Simulation summary

According to MACE-MPA-0+D3(BJ) (machine-learned potential), orthorhombic C3H5N3O8 in Cmc2_1 (2 GPa) (remark: doubtful: it relaxed to a cell whose proportions differ from the given one's by over 8%; without LO-TO splitting) has a highest zone-center phonon of 3165 cm-1.
According to r²SCAN-L, BaAs3 in C2/m (+2% uniaxial strain along [001], other dimensions held) has a calculated band gap of 0.00 eV.